Computed values

r²SCAN run on sodium cadmium ruthenium oxide Na3Cd2RuO6 [No. 12] finished: average Bader charge of Na = 0.87 e, average Bader charge of Cd = 1.25 e, average Bader charge of Ru = 2.10 e, average Bader charge of O = -1.20 e
r2SCAN+rVV10 run on sodium lithium yttrium chloride NaLiY2Cl8 [No. 65] finished: average Bader charge of Na = 0.88 e, average Bader charge of Li = 0.92 e, average Bader charge of Y = 2.19 e, average Bader charge of Cl = -0.77 e
r²SCAN run on Ta-Ru-Rh-Zn compound TaRuRhZn [No. 216] finished: average Bader charge of Ta = 1.46 e, average Bader charge of Ru = -0.82 e, average Bader charge of Rh = -0.94 e, average Bader charge of Zn = 0.30 e
r²SCAN run on potassium lithium platinum fluoride K3Li2PtF9 [No. 164] finished: average Bader charge of K = 0.90 e, average Bader charge of Li = 0.91 e, average Bader charge of Pt = 1.99 e, average Bader charge of F = -0.72 e
r²SCAN run on Ba-Co-Ga compound BaCoGa2 [No. 63] finished: average Bader charge of Ba = 1.17 e, average Bader charge of Co = -0.40 e, average Bader charge of Ga = -0.39 e
r2SCAN+rVV10 run on RbMnAs [P4/nmm] finished: average Bader charge of Rb = 0.71 e, average Bader charge of Mn = 0.81 e, average Bader charge of As = -1.52 e
r²SCAN run on Mg-Au-Al compound MgAu8Al2 [No. 12] finished: average Bader charge of Mg = 1.65 e, average Bader charge of Au = -0.69 e, average Bader charge of Al = 1.93 e
r2SCAN+U run on Cr3Nb6O11 [P-3m1] finished: average Bader charge of Cr = 1.59 e, average Bader charge of Nb = 1.63 e, average Bader charge of O = -1.32 e
r²SCAN run on copper palladium sulfide CuPd2S4 [No. 65] finished: average Bader charge of Cu = 0.61 e, average Bader charge of Pd = 0.57 e, average Bader charge of S = -0.44 e
r²SCAN run on sodium palladium silicide NaPd3Si2 [No. 44] finished: average Bader charge of Na = 0.83 e, average Bader charge of Pd = -0.62 e, average Bader charge of Si = 0.51 e
r2SCAN+U run on Ba2Fe2As4O11 [No. 140] finished: average Bader charge of Ba = 1.66 e, average Bader charge of Fe = 1.90 e, average Bader charge of As = 1.74 e, average Bader charge of O = -1.28 e
r2SCAN+rVV10 run on SrLaAsS [No. 160] finished: average Bader charge of Sr = 1.47 e, average Bader charge of La = 1.76 e, average Bader charge of As = -1.77 e, average Bader charge of S = -1.46 e
r2SCAN+rVV10 run on Cs-Rb-Bi compound CsRb2Bi [No. 225] finished: average Bader charge of Cs = 0.63 e, average Bader charge of Rb = 0.66 e, average Bader charge of Bi = -1.95 e
r²SCAN run on Mg-Pd compound MgPd7 [No. 225] finished: average Bader charge of Mg = 1.63 e, average Bader charge of Pd = -0.23 e
r²SCAN run on magnesium gallium antimonide Mg14GaSb [No. 38] finished: average Bader charge of Ga = -1.79 e, average Bader charge of Sb = -2.36 e
r²SCAN run on lead mercury technetium oxide PbHgTc2O8 [No. 166] finished: average Bader charge of Pb = 1.60 e, average Bader charge of Hg = 0.14 e, average Bader charge of Tc = 2.57 e, average Bader charge of O = -0.86 e